Formula, Symmetry, System, Method, Remark, Result
In5GaP2Sb4, P1, "Sn substituting for In (site 3 of 5), 1 in 10", DFT-r2SCAN, -, N(E) within ~0.4 eV of EF 0.164 states/eV per atom
RhPdAgIn, F-43m, "Ni substituting for Pd, 1 in 8", DFT-PBEsol, -, N(E) within ~0.4 eV of EF 0.374 states/eV per atom
Ba2CaBiO6, R-3, "Cd substituting for Ca, 1 in 4", vdW-DF2, -, N(E) within ~0.4 eV of EF 0.896 states/eV per atom
CCl8Sc5, C2/m, -, DFT-PBEsol, -, N(E) within ~0.4 eV of EF 0.343 states/eV per atom
GaPd2Pt3, C2/m, -, HISS, -, N(E) within ~0.4 eV of EF 0.641 states/eV per atom
Ge4Sn3, R-3m, "arsenic on the germanium site (As_{Ge}) (site 2 of 4), substituted fraction x = 1/24", N12, -, N(E) within ~0.4 eV of EF 0.133 states/eV per atom
AsGa2InN2, P3m1, "neutral vacancy on the gallium sublattice (V_{Ga}) (next to 1 N), supercell of 24 atoms", DFT-HSE06, -, N(E) within ~0.4 eV of EF 0.124 states/eV per atom
CGe3Si4, P-4m2, "phosphorus on the germanium site (P_{Ge}) (site 1 of 2), substituted fraction x = 1/12", DFT-HSE06, -, N(E) within ~0.4 eV of EF 0.121 states/eV per atom
Hf6PtTe2, P31m, -, DFT-r2SCAN, -, N(E) within ~0.4 eV of EF 0.535 states/eV per atom
CoRuSi3V, R3m, -, OFR2, -, N(E) within ~0.4 eV of EF 0.589 states/eV per atom
HfOTi, P2/m, -, AM05, -, N(E) within ~0.4 eV of EF 0.365 states/eV per atom
AlCa2Rh4Si3, C222, "indium on the silicon site (In_{Si}) (4-fold site), substituted fraction x = 1/9", optB88-vdW, -, N(E) within ~0.4 eV of EF 0.437 states/eV per atom
AlFeRu2, R-3m, -, DFT-PBEsol, -, N(E) within ~0.4 eV of EF 0.714 states/eV per atom; largest local spin magnetic moment μ_spin 2.738 μB
Ca2PtSrY, P2/m, "barium on the strontium site (Ba_{Sr}), substituted fraction x = 1/6", DFT-r2SCAN, -, N(E) within ~0.4 eV of EF 0.746 states/eV per atom
Mg5Sr, P4/mmm, -, DFT (LDA), doubtful, N(E) within ~0.4 eV of EF 0.484 states/eV per atom
Al6CuLa2Si4, R-3m, -, WC, -, N(E) within ~0.4 eV of EF 0.295 states/eV per atom